Calculated properties

crystal, space group, theory, DOS(E_F) [per eV per atom]
Ti3Nb2Rh, Cmmm, r²SCAN, 1.05